First-principles data

According to DFT (r2SCAN), the (100) face of Rb2NaMnF6 (#139) (11.7-Å-thick slab) has a surface energy of 0.46 J/m².
According to DFT (r2SCAN), the (001) face of LaSeO3F (#11) (13.4-Å-thick slab) has a surface energy of 0.58 J/m².
According to DFT (r2SCAN), the (11-20) face of CaIrGaAl (#160) (8.5-Å-thick slab) has a surface energy of 1.34 J/m².
According to hybrid DFT (HSE06), the (100) face of BaPdO3 (#12) (19.5-Å-thick slab) has a surface energy of 0.42 J/m².
According to vdW-DF2, the (10-10) face of wurtzite cadmium(II) selenide (3.7-Å-thick slab) (remark: doubtful: it includes the strain energy of another functional's geometry) has a surface energy of 0.28 J/m².
At the PET-MAD-S 1.6 (machine-learned potential) level, the (100) surface of Pd4Au4Ag (I4/mmm) (12.7 Å film) shows a surface energy of 1.44 J/m².
At the DFT (r2SCAN) level, the (10-10) face of Hf5In (#189) (9.4-Å-thick slab) shows a surface energy of 2.22 J/m².
According to r2SCAN+rVV10, the (110) surface of Co8Si (I4/mmm) (20.8 Å film) (remark: doubtful: it includes the strain energy of another functional's geometry) has a surface energy of 2.83 J/m².
According to PET-OMat-S (machine-learned potential), the (110) surface of Pt2AgB (P21/m) (12.5 Å film) has a surface energy of 1.23 J/m².
According to hybrid DFT (HSE06), the (100) face of HfRuPtSi2 (#119) (3.9-Å-thick slab) (remark: doubtful: it includes the strain energy of another functional's geometry) has a surface energy of 1.98 J/m².
At the DFT (PBEsol) level, the (100) face of copper germanium sulphide (#44) (3.7-Å-thick slab) shows a surface energy of 0.40 J/m².
At the DFT (r2SCAN) level, the (10-10) face of EuHgPb (#186) (17.2-Å-thick slab) (remark: doubtful: it includes the strain energy of another functional's geometry) shows a surface energy of 0.78 J/m².
According to DFT (r2SCAN), the (110) face of TiAu2Al (#225) (11.3-Å-thick slab) has a surface energy of 1.37 J/m².
According to MACE-MPA-0 (machine-learned potential), the (110) face of Y3Rh2Ag (#123) (9.6-Å-thick slab) has a surface energy of 0.93 J/m².
At the hybrid DFT (HSE06) level, the (100) surface of CaCuAl (I4/mmm) (6.5 Å film) (remark: doubtful: it includes the strain energy of another functional's geometry) shows a surface energy of 0.93 J/m².
At the MEAM (force field) level, the (11-20) surface of NiAl5 (P-3m1) (5.6 Å film) shows a surface energy of 1.07 J/m².
At the r2SCAN+D3(BJ)-ATM+SOC level, the (100) face of HfPdCuSi2 (#119) (5.6-Å-thick slab) (remark: doubtful: it includes the strain energy of another functional's geometry) shows a surface energy of 2.22 J/m².
At the r2SCAN+rVV10 level, the (11-20) face of ZrTiNi2Ge2 (#160) (6.0-Å-thick slab) shows a surface energy of 2.53 J/m².
According to SevenNet-0 (machine-learned potential), the (101) face of Tb2BiO2 (#139) (3.7-Å-thick slab) has a surface energy of 0.69 J/m².
According to DFT (PBEsol), the (110) face of PtPd4 (#87) (13.0-Å-thick slab) has a surface energy of 2.03 J/m².
According to SevenNet-0+D3(BJ) (machine-learned potential), the (11-20) face of ordered Hg0.5Zn0.5O (#166) (4.8-Å-thick slab) has a surface energy of 0.61 J/m².
At the DFT (r2SCAN) level, the (11-20) face of CdHgSSe (#156) (6.4-Å-thick slab) shows a surface energy of 0.29 J/m².
At the MS-B86bl level, the (10-11) face of Mg3Ga (#166) (10.4-Å-thick slab) (remark: doubtful: it includes the strain energy of another functional's geometry) shows a surface energy of 0.64 J/m².
According to N12, the (110) surface of YAg2Al2 (P4/nmm) (6.4 Å film) (remark: doubtful: it includes the strain energy of another functional's geometry) has a surface energy of 1.44 J/m².